{"compound": "Mn3SnAs", "space_group": "P-4m2", "method": "GGA-PBEsol", "mass per unit volume [g cm⁻³]": 6.423, "⟨dNN⟩ [Å]": 2.457, "a-axis lattice constant [Å]": 4.208, "c lattice constant [Å]": 5.234, "mean distance d_avg of the 8 nearest atoms from the Sn site [Å]": 2.802}